MnCo₄In (F4̄3m, No. 216), neutral indium monovacancy (V_In), 24-atom host supercell, chemical potentials taken from the elemental phases
functional: SevenNet-0 (machine-learned potential)
formation enthalpy: 2.09 eV

Sr₂Ca₆IrPd (Fm3̄m, No. 225), neutral interstitial palladium (Pdᵢ), 30-site supercell
functional: HSE06 hybrid DFT
DOS near E_F (about ±0.4 eV): 0.577 states/eV per atom

Cr₂Rh₃Zn (P4/mmm, No. 123), (110) surface, 8.5 Å thick
functional: HSE06 hybrid DFT
remark: doubtful: it includes the strain energy of another functional's geometry
γ_surf: 1.72 J m⁻²

MnAlTe₄ (P2/m, No. 10), two-dimensional structure, N = 2 layers
functional: mBEEF
magnetic moment: 0.47 Bohr magnetons per atom

Ra₄Mg₄Sb₃PH₄ (P3m1, No. 156)
functional: PET-MAD-S 1.6 (machine-learned potential)
θ_D from elastic constants: 200.5 K

Ti6CuAl (P-6m2), neutral Ti vacancy (site 2 of 2), 24-atom cell, from the pure elements
functional: r2SCAN meta-GGA
formation enthalpy: 1.87 eV

VRuO₃ (P1̄, No. 2)
functional: DFT (PBEsol)
formation energy from the elements: -1.58 eV atom⁻¹

Sc₂CuC₂ (C2/m, No. 12)
functional: r2SCAN meta-GGA
a-axis lattice constant: 10.33 Å
lattice constant b: 4.678 Å
unit-cell edge length c: 6.573 Å
D_calc: 4.277 g/cm3
average nearest-neighbor distance ⟨d_NN⟩: 2.036 Å
lattice parameter β (conventional cell): 119.8 °

Hf₃TaAl₂C₂ (P3m1, No. 156), hafnium-site zirconium (Zr_Hf) (site 2 of 3), 1/12 substitution
functional: r2SCAN meta-GGA
DOS near E_F (about ±0.4 eV): 0.310 states/eV per atom

Ti₂InN (R3m, No. 160), (112̄0) surface, 7.6 Å thick
functional: r2SCAN meta-GGA
work function: 3.50 eV

FeAl₆Si₂ (P6̄2m, No. 189), (101̄0) surface, 17.3 Å thick
functional: MACE-MPA-0 (machine-learned potential)
γ_surf: 0.90 J m⁻²

Al2B4PAs5 (Cm)
functional: r2SCAN meta-GGA
a-axis lattice constant: 13.06 Å
lattice constant b: 3.533 Å
unit-cell edge length c: 8.729 Å

1T-NbS₂
functional: rev-vdW-DF2
DOS near E_F (about ±0.4 eV): 0.532 states/eV per atom

Ti₅Ta₅Si₆ (Amm2, No. 38), neutral titanium-on-tantalum antisite (Ti_Ta) (next to 5 Si, 4 Ta and 6 Ti), 32-atom host supercell, chemical potentials taken from the elemental phases
functional: r2SCAN+SOC
formation enthalpy: -0.27 eV

SrScCuSeTe₂ (Cmcm, No. 63), (110) surface, 4.0 Å thick
functional: DFT (PBEsol)
γ_surf: 0.61 J m⁻²

Hf₅Ti₂C₇ (C2/m, No. 12), carbon-site silicon (Si_C) (site 2 of 4), 1/21 substitution
functional: DFT (PBEsol)
DOS near E_F (about ±0.4 eV): 0.177 states/eV per atom

ordered Cd₀.₅Zn₀.₅O (Pna2₁, No. 33), (100) surface, 5.9 Å thick
functional: HSE06 hybrid DFT
calculated E_g (direct): 2.150 eV

Li3HTeO4 (P21/m), neutral Li-on-Te antisite, 36-atom cell, from the pure elements
functional: rVV10
formation enthalpy: 4.46 eV

Pt₃In₈Ga (Pm3̄m, No. 221), (111) surface, 11.1 Å thick
functional: MS-PBEl
calculated bandgap: 0.00 eV

Ti3CoSi2 (Pnnm)
functional: SevenNet-l3i5 (machine-learned potential)
min. optical phonon freq. at Γ (imag. as negative): 85.97 cm⁻¹

Ga₃AlP₃As (Pmm2, No. 25), (100) surface, 9.7 Å thick
functional: HSE06 hybrid DFT
calculated E_g (direct): 2.033 eV

IrN₂ (P2₁/c, No. 14)
functional: r2SCAN meta-GGA
V/N: 9.3 Å³/atom

LaYAl₂ (Fm3̄m, No. 225), aluminum-site zinc (Zn_Al), 1/16 substitution
functional: r2SCAN+rVV10
DOS near E_F (about ±0.4 eV): 0.415 states/eV per atom

Ca₂Zn₇Ga (P4̄m2, No. 115), zinc-site gold (Au_Zn) (site 2 of 5), doped with 7.14% gold
functional: r2SCAN meta-GGA
DOS near E_F (about ±0.4 eV): 0.391 states/eV per atom